DFT results

| formula | system | method | d_min(O_ads-Pt_surf) [Å] |
|---|---|---|---|
| atomic O adsorbed on Pt(111), with a quarter layer of O in fcc hollows (2×2) | surface coverage 0.94 /nm² | rev-vdW-DF2 | 2.02 |